{"formula": "WSi", "sg": "No. 129", "xc": "r²SCAN", "bulk modulus [GPa]": 257}
{"formula": "ZrO2(110) [Fm-3m] with a Se(10-10) [P3121] overlayer", "xc": "r²SCAN+rVV10", "W_sep [J/m2]": 0.522, "minimum distance across the interface d_min [Å]": 2.54, "interface dipole potential step ΔV [eV]": 0.499}
{"formula": "ZnAl2O4(110) [Fd-3m] with a CsH(110) [Fm-3m] overlayer", "xc": "r²SCAN+rVV10", "W_sep [J/m2]": 1.04, "minimum distance across the interface d_min [Å]": 1.57, "interface dipole potential step ΔV [eV]": -1.91}
{"formula": "zirconium digermanide (ZrGe2)", "sg": "No. 63", "xc": "r²SCAN", "net magnetic moment μ [μ_B/atom]": 0.00}
{"formula": "MgO(001)/Ni(001) interface", "xc": "r²SCAN+rVV10", "remark": "this method failed a lab check: a work of adhesion's change between two substrates", "W_sep [J/m2]": 1.06, "W_adh (upper limit 2 × metal surface energy) [J/m2]": 1.06, "Young–Dupré contact angle [deg]": 130, "experimental value": "Ni on MgO: work of adhesion = 0.788 J/m² (liquid metal, sessile drop)"}
{"formula": "Hf4Pd", "sg": "No. 139", "xc": "r²SCAN", "epitaxial strain on diamond(001) (best symmetry-preserving lattice match) [%]": 10.9, "area of the smallest commensurate cell on diamond(001) with at most 2% strain [Å²]": 51, "misfit strain for the best simple symmetry-preserving match to diamond(001) [%]": 10.9, "misfit strain for the best simple match to diamond(001) [%]": 10.9}
{"formula": "LaRh2(100) [Fd-3m] with a TiSi(110) [Pnma] overlayer", "xc": "r²SCAN+rVV10", "W_sep [J/m2]": 3.32, "minimum distance across the interface d_min [Å]": 2.23, "contact potential across the interface [eV]": 0.211}
{"formula": "Cmcm InI(010) on P42/mnm SnO2(100)", "xc": "r²SCAN+rVV10 with HSE06 band edges", "valence-band offset (InI minus SnO2) [eV]": 3.37, "conduction-band offset (InI minus SnO2) [eV]": 1.93}
{"formula": "ZrO2 with a NbRe metal gate", "xc": "r²SCAN with HSE06 band edges", "remark": "a learned potential made the glass; doubtful", "Schottky barrier height for holes [eV]": 3.95}
{"formula": "Zn2PN3(100) [Cmc21] with a SrN2O6(111) [Pa-3] overlayer", "xc": "r²SCAN+rVV10", "W_sep [J/m2]": 0.330, "minimum distance across the interface d_min [Å]": 2.16, "interface dipole potential step ΔV [eV]": -0.460}
{"formula": "Sr3P2O8(0001) [R-3m]/BeO2H2(011) [P212121] interface", "xc": "r²SCAN+rVV10 with HSE06 band edges", "valence-band offset (Sr3P2O8 minus BeO2H2) [eV]": 1.83, "conduction-band offset (Sr3P2O8 minus BeO2H2) [eV]": 1.76}
{"formula": "Sr-ended SrHfO3(101)/Ta(110) interface", "xc": "r²SCAN+rVV10", "interfacial separation [Å]": 2.44}
{"formula": "CaF2(111) [Fm-3m]/Mg2Si(111) [Fm-3m] interface", "xc": "r²SCAN+rVV10 with HSE06 band edges", "valence-band offset (CaF2 minus Mg2Si) [eV]": -7.08, "conduction-band offset (CaF2 minus Mg2Si) [eV]": 1.87}
{"formula": "GaAs(110) [F-43m] with a CuGaSe2(110) [I-42d] overlayer", "xc": "r²SCAN+rVV10", "W_sep [J/m2]": 1.36, "minimum distance across the interface d_min [Å]": 2.34, "interface dipole potential step ΔV [eV]": 0.119}
{"formula": "PtCoO2(01-12) [R-3m] on IrAs3(110) [Im-3]", "xc": "r²SCAN+rVV10 with HSE06 band edges", "remark": "this method failed a lab check: a barrier's change between two metals on one substrate", "Schottky barrier height for electrons [eV]": 1.03, "Schottky barrier height for holes [eV]": -0.298}
{"formula": "Ge(100) [Fd-3m] with a PbClF(001) [P4/nmm] overlayer", "xc": "r²SCAN+rVV10", "W_sep [J/m2]": 0.419, "minimum distance across the interface d_min [Å]": 3.45, "interface dipole potential step ΔV [eV]": 0.720}